Calculated properties

formula, theory, remark, log10 of the desorption rate constant in s⁻¹ at 200 °C, log10 of the desorption rate constant in s⁻¹ at 300 °C, log10 of the desorption rate constant in s⁻¹ at 400 °C
"CO adsorbate on CoSi2(111), Si-terminated", detailed balance with unit sticking on rev-vdW-DF2, this method missed its lab check on binding energies, 0.5, 3.1, 5.0